Computed values

crystal  space group  system  functional  wire-grid polarization extinction ratio (PER) at 248 nm [dB]  wire grid polariser transmission at 248 nm [%]
trirutile O$_6$Ta$_2$V  -  gap: own, wavelength: 248, period: 100, width: 30, height: 150  Meep, on r²SCAN  21.2  48
Sb$_2$TeY$_3$  Immm, no. 71  -  Meep, on r²SCAN+rVV10  32.8  45
InSb$_2$Te  P$\bar{3}$m1, no. 164  -  Meep, on r²SCAN+rVV10  26.1  50